Calculated properties

compound & system & functional & remark & nuclear quadrupole coupling constant C_Q of ¹⁷O [MHz] & quadrupolar asymmetry \\
\hline
a-InGaZnO₄ (cooling rate 3 K/ps) & O atom (bonded to 3 In and 1 Zn at 2.01 to 2.18 Å), defect-free quenched configuration #1 & r2SCAN meta-GGA & such values missed their lab check; a learned potential made the glass & -2.27 & 0.27 \\